Computed values

| Crystal | Theory | Remark | Result |
|---|---|---|---|
| the reaction CH3NC(CH3)NCH* + O* → CH3NC(CH3)NC* + OH* on Ru(0001) | harmonic transition-state theory on RPBE//rev-vdW-DF2 | - | common logarithm of the rate constant of the forward reaction in s⁻¹ per site, at 200 °C and unit coverages -3.3; common logarithm of the rate constant of the forward reaction in s⁻¹ per site, at 300 °C and unit coverages -0.3; common logarithm of the rate constant of the forward reaction in s⁻¹ per site, at 400 °C and unit coverages 1.8; base-10 logarithm of the per-site reverse rate constant in s⁻¹ at 300 °C and unit coverages 3.3 |
| transfer of the CH3C(CH2)(CH3)N ligand from adsorbed Mo(CH3C(CH2)(CH3)N) to the Mo(321) surface, giving Mo* and CH3C(CH2)(CH3)N* | harmonic transition-state theory on RPBE//rev-vdW-DF2 | an earlier saddle may be higher | log10(k1/s⁻¹), forward step, T = 200 °C 9.9; log10(k1/s⁻¹), forward step, T = 300 °C 10.5; log10(k1/s⁻¹), forward step, T = 400 °C 11.0; base-10 logarithm of the per-site reverse rate constant in s⁻¹ at 300 °C and unit coverages 8.6 |